DFT results

1. paraguanajuatite (bismuth selenide), argon interstitial: r²SCAN+rVV10 (remark: the guest may have taken a host atom's site) Bader charge on Ar for defect charge state q = +2 -0.04 e
2. cubic SrTiO3 (space group Pm-3m), interstitial Ar: r²SCAN Bader charge on Ar for defect charge state q = +2 -0.02 e